First-principles data

Task: estimate the r2SCAN on HSE06 geometries result for an Ag$_{In}$ center in bixbyite In$_{2}$O$_{3}$ (Ia$\bar{3}$) (charge -1, spin 1/2, on the In site with 6 O at a mean 2.19 Å, about C2 symmetry, nucleus: In with 6 O at 2.13 to 2.25 Å, 3.43 Å from the atom with the most spin, mean of 2 alike).
Answer: ¹¹⁵In nuclear quadrupole coupling constant 154 MHz and net unpaired spin inside the atomic Voronoi polyhedron -0.001 electrons